SrWO$_{4}$ (space group C2/c), Zr$_{\mathrm{Sr}}$, 1 in 4
functional: PBEsol
remark: doubtful: the moment doesn't fit the electron count, so bands are partly filled on this k-mesh
total magnetization of the cell: 0.914 μB
maximum atom-resolved spin moment: 0.566 μB

HfRhPdSn (space group F$\bar{4}$3m)
functional: PBEsol+DMFT
long-time d-shell moment in the paramagnet (maximum over sites): 0.058 μB
largest instantaneous d-shell magnetic moment: 1.171 μB

ZnSe (space group Pmmn), (100) face, 8.0 Å film
functional: SCAN+rVV10
E$_{vac}$ − E$_{VBM}$: 6.13 eV
measured: ZnSe (F-43m): ionisation energy = 6.7 eV (approximate value)

SmBi2O4Cl (space group P4/mmm), S substituting for Cl, 1 in 4
functional: HSE06
remark: doubtful: the cells may be in different spin or electronic states, so their differences needn't come from the stated change
near-Fermi-level density of states (DOS, window half-width ≈ 0.4 eV): 0.249 states/eV per atom
spin polarization near the Fermi level: 76.86 %

rocksalt InP (space group Fm$\bar{3}$m), Te$_{\mathrm{P}}$, 1 in 27
functional: HSEsol
remark: doubtful
near-Fermi-level density of states (DOS, window half-width ≈ 0.4 eV): 0.334 states/eV per atom

Mn$_{3}$Zn$_{2}$Ga$_{2}$ (space group C2/m), neutral V$_{\mathrm{Ga}}$, 28-atom cell, from the pure elements
functional: SevenNet-0 (machine-learned potential)
remark: doubtful: it relaxed to a cell whose proportions differ from the given one's by over 8%
formation energy: 1.54 eV

SrMgPd$_{2}$ (space group R$\bar{3}$m), (11$\bar{2}$0) face, 9.0 Å film
functional: PBEsol
surface energy per unit area: 0.96 J/m2

CdI2 (space group P-3m1), sheet, 1 layer
functional: rVV10
enthalpy of formation: -0.82 eV/atom

Cd$_{3}$Zn$_{2}$S$_{2}$Se$_{3}$ (space group R3m), Te$_{\mathrm{S}}$ (next to 3 Cd and 1 Zn), 12.5% Te
functional: r²SCAN
lattice parameter a: 4.139 Å
c-axis length: 51.36 Å
⟨d⟩ from the doped site to its 4 NNs: 2.698 Å
per-atom volume change ΔV/V$_{0}$: 1.834 %

AlB2-type TiB2 (space group P6/mmm), (10-11) surface, 6.1 Å film
functional: HSE12s
remark: doubtful: it includes the strain energy of another functional's geometry
surface energy per unit area: 3.44 J/m2

YSc2In3N6 (space group P4/mmm), neutral In vacancy (site 1 of 2), 48-atom cell
functional: PBEsol
remark: doubtful: the moment doesn't fit the electron count, so bands are partly filled on this k-mesh
total magnetization of the cell: 0.633 μB
maximum atom-resolved spin moment: 0.084 μB

Hf2Ti2SnS10 (space group C2/m), sheet, 1 layer
functional: rev-vdW-DF2
remark: doubtful: it includes the strain energy of another functional's geometry
enthalpy of formation: -1.30 eV/atom

Hf$_{3}$TiPt$_{6}$ (space group Amm2)
functional: optPBE-vdW
remark: doubtful: it includes the strain energy of another functional's geometry
excess enthalpy over a mechanical mixture of I4/mmm Hf$_{2}$Pt$_{3}$ and I4/mmm Ti$_{2}$Pt$_{3}$: 7.207 meV per atom

TaNb$_{6}$ (space group I4/mmm), neutral Ta$_{\mathrm{Nb}}$ (site 2 of 3), 35-atom cell, Ta-rich
functional: PBEsol
formation energy: -0.01 eV

Zr$_{2}$TaSi$_{2}$ (space group P4/mbm)
functional: SevenNet-l3i5 (machine-learned potential)
Hill shear modulus: 71.31 GPa
Hill Young's modulus E$_{H}$: 185.0 GPa
elastic constant C$_{11}$: 241.1 GPa
elastic constant C$_{12}$: 124.8 GPa
elastic constant C$_{13}$: 106.6 GPa
elastic constant C$_{33}$: 215.7 GPa

Ir$_{2}$Cu$_{3}$ (space group R$\bar{3}$m), (10$\bar{1}$1) face, 4.6 Å film
functional: HISS
calculated bandgap: 0.00 eV